| formula | symmetry | theory | first-neighbor distance r(Ta–O) [Å] | first-neighbor distance r(Cr–O) [Å] | first-neighbor distance r(Sn–O) [Å] |
|---|---|---|---|---|---|
| CrSnTaO₆ | P3̄1c, no. 163 | r2SCAN+U | 1.99 | 2.04 | 2.07 |